Calculated properties

rev-vdW-DF2 predicts that the reaction Ru(Me-amd)2(CO)2* → Ru(Me-amd)2(CO)* + CO* on Ru(10-15) precovered with 5.9 Al per nm² (1.69 nm² cell, Me-amd: N,N'-dimethylacetamidinate) (remark: this method missed its lab check on clean surfaces' barriers; only an estimate, as no saddle converged; it binds differently on the clean surface; further bonds break past the saddle) has a transition-state destabilisation relative to the clean surface, both energies referenced to the gas (positive = less stable) of 1.45 eV.

optB88-vdW//rev-vdW-DF2 predicts that the reaction Ir(C2H4)2(acac)* → Ir(C2H4)2* + acac* on Ir(111) precovered with 11.2 Al per nm² (1.61 nm² cell, acac: acetylacetonate) (remark: the same calculation in rev-vdW-DF2 missed its lab check on clean surfaces' barriers; the surface itself rearranges; the search may have missed a lower arrangement of the layer; DFT didn't follow the whole path; the clean surface's value is doubtful; it binds differently on the clean surface) has a transition-state destabilisation relative to the clean surface, both energies referenced to the gas (positive = less stable) of -1.38 eV.

r²SCAN+rVV10//rev-vdW-DF2 gives SiH2Cl2* dissociation to SiH2Cl* + Cl* on the (10-12) face of Si-terminated NbSi2 carrying 3.9 N(CH3)2 per nm² (lateral cell area: 1.53 nm²) (remark: the same calculation in rev-vdW-DF2 missed its lab check on clean surfaces' barriers; the barrier may be far too high, as the path may not begin at the reactant's lowest pose; the layer rearranges into a higher form than its reference, and a lower one may exist; getting through the layer probably has a higher barrier; the saddle is mainly another motion than the bond's breaking; it binds differently on the clean surface; further bonds break past the saddle) a transition-state destabilisation relative to the clean surface, both energies referenced to the gas (positive = less stable) of 0.77 eV.

optB88-vdW//rev-vdW-DF2 gives SiH2Cl2(a) → SiHCl2(a) + H(a) on Si-terminated t-WSi2(112) predosed to a coverage of 18.5 W atoms/nm² (lateral cell area: 1.24 nm²) (remark: the same calculation in rev-vdW-DF2 missed its lab check on clean surfaces' barriers; the layer is metastable; only an estimate, as no saddle converged; a reactant or product has no intact minimum; it binds differently on the clean surface; further bonds break past the saddle) a transition-state destabilisation relative to the clean surface, both energies referenced to the gas (positive = less stable) of -3.52 eV.

rev-vdW-DF2 gives O2* → 2 O* on hfac-precovered Rh(211) (1.7 hfac nm⁻²) (1.78 nm² cell, hfac: hexafluoroacetylacetonate) (remark: this method missed its lab check on clean surfaces' barriers; the layer has a lower arrangement that the search missed; the search may have missed a lower arrangement of the layer; the clean surface's cell may differ in width) a transition-state destabilisation relative to the clean surface, both energies referenced to the gas (positive = less stable) of 0.19 eV.

optB88-vdW//rev-vdW-DF2 gives bond scission in MoO2* yielding MoO* + O* on Si-terminated Mo3Si(110) after adsorption of an additional 14.8 Si atoms nm⁻² (lateral cell area: 1.35 nm²) (remark: the same calculation in rev-vdW-DF2 missed its lab check on clean surfaces' barriers; the layer has a lower arrangement that the search missed; the saddle has no imaginary mode on a rigid slab; the surface itself rearranges; a lower path, on which other bonds change too, may exist; the barrier may be too low, as DFT didn't follow the whole path) a transition-state destabilisation relative to the clean surface, both energies referenced to the gas (positive = less stable) of -0.29 eV.

rev-vdW-DF2 gives the decomposition of surface-bound HCOOH to surface-bound HCOO and H on Mo(321) with 5.4 coadsorbed I atoms per nm² (lateral cell area: 1.11 nm²) (remark: this method missed its lab check on clean surfaces' barriers) a transition-state destabilisation relative to the clean surface, both energies referenced to the gas (positive = less stable) of 0.95 eV.

optB88-vdW//rev-vdW-DF2 gives the reaction AlI3* → AlI2* + I* on Al/Sc-terminated Al3Sc(111) precovered with 2.5 (MeCp) per nm² (lateral cell area: 2.03 nm²) (remark: the same calculation in rev-vdW-DF2 missed its lab check on clean surfaces' barriers; the surface itself rearranges; may include a further rebuilding of the surface; the clean surface's cell may differ in width) a transition-state destabilisation relative to the clean surface, both energies referenced to the gas (positive = less stable) of 0.76 eV.

r²SCAN+rVV10//rev-vdW-DF2 predicts that AlF3(ads) → AlF2(ads) + F(ads) on Al3Ta(110) (Al termination, C precoverage 8.6 nm⁻²) (lateral cell area: 1.4 nm²) (remark: the same calculation in rev-vdW-DF2 missed its lab check on clean surfaces' barriers; the layer has a lower arrangement that the search missed; the surface itself rearranges; counts from the reactant's rearranged layer; the top may be too high, as its layer is in a higher form than the reactant's; may include a further rebuilding of the surface; it binds differently on the clean surface) has a transition-state destabilisation relative to the clean surface, both energies referenced to the gas (positive = less stable) of -1.11 eV.

RPBE//rev-vdW-DF2 predicts that SiCl4* → SiCl3* + Cl* on Si-terminated IrSi(011) (b < a < c) with 10.2 P nm⁻² preadsorbed (lateral cell area: 1.57 nm²) (remark: DFT didn't follow the whole path; it binds differently on the clean surface) has a transition-state destabilisation relative to the clean surface, both energies referenced to the gas (positive = less stable) of -0.01 eV.

rev-vdW-DF2 gives SiH3CH3(a) → SiH2CH3(a) + H(a) on Si-terminated t-MoSi2(112) predosed to a coverage of 12.1 O atoms/nm² (lateral cell area: 1.24 nm²) (remark: this method missed its lab check on clean surfaces' barriers; the layer has a lower arrangement that the search missed; the surface itself rearranges; may include a further rebuilding of the surface; it binds differently on the clean surface) a transition-state destabilisation relative to the clean surface, both energies referenced to the gas (positive = less stable) of 0.73 eV.

RPBE//rev-vdW-DF2 predicts that Si2H6* → SiH3SiH2* + H* on Ni/Si-terminated NiSi(111) with 2.6 preadsorbed PF3 per nm² (lateral cell area: 1.16 nm²) (remark: the layer rearranges into a higher form than its reference, and a lower one may exist; it binds differently on the clean surface; the clean surface's value is doubtful) has a transition-state destabilisation relative to the clean surface, both energies referenced to the gas (positive = less stable) of 0.91 eV.

rev-vdW-DF2 predicts that SiH3CH3* ⟶ CH3* + SiH3* on Co/Si-terminated CoSi(100) with an iPr-amd areal density of 1.3 per nm² (1.56 nm² cell, iPr-amd: N,N'-diisopropylacetamidinate) (remark: this method missed its lab check on clean surfaces' barriers; the barrier may be too high, as the path starts above the reactants' lowest state; the clean surface was searched harder than the layer; the clean surface's cell may differ in width; the clean surface's value is doubtful) has a transition-state destabilisation relative to the clean surface, both energies referenced to the gas (positive = less stable) of 0.22 eV.

rev-vdW-DF2 predicts that the reaction Pt(CH3)3(Cp)* → Pt(CH3)3* + (Cp)* on Si-terminated PtSi(011) (axes b < a < c) precovered with 5.7 I per nm² (lateral cell area: 1.58 nm²) (remark: this method missed its lab check on clean surfaces' barriers; the surface itself rearranges; the layer rearranges into a higher form than its reference, and a lower one may exist; the clean surface's value is doubtful; it binds differently on the clean surface) has a transition-state destabilisation relative to the clean surface, both energies referenced to the gas (positive = less stable) of 0.73 eV.

optB88-vdW//rev-vdW-DF2 predicts that dissociation of adsorbed Si2Cl6 into 2 adsorbed SiCl3 on the Si-terminated CoSi2(111) surface precovered with 8.1 Cl per nm² (lateral cell area: 1.12 nm²) (remark: the same calculation in rev-vdW-DF2 missed its lab check on clean surfaces' barriers; the barrier may be too high, as the path starts above the reactants' lowest state; the layer rearranges into a higher form than its reference, and a lower one may exist; only an estimate, as no saddle converged; the clean surface's value is doubtful; further bonds break past the saddle) has a transition-state destabilisation relative to the clean surface, both energies referenced to the gas (positive = less stable) of 4.42 eV.